Simulation summary

At the PBEsol level, La₃P₃Se₂Sr₃Te in Cm shows a bulk modulus of 55 GPa.
At the GW (G0W0 from HSE06) level, delafossite silver aluminum oxide in R-3m shows a calculated E_g (direct) of 4.566 eV.
According to r2SCAN, W2Mo4Co3Ru in Amm2 (remark: doubtful: two programs disagree under PBEsol) has an electronic DOS in a window of about ±0.4 eV centered on the Fermi energy of 0.765 states/eV per atom and a largest on-site spin moment of 1.652 Bohr magnetons.
At the r2SCAN level, CsCuCdSe2 in Cmme shows a mean electronic dielectric constant ε_∞ of 4.951 and a static refractive index n(0) averaged over directions of 2.225.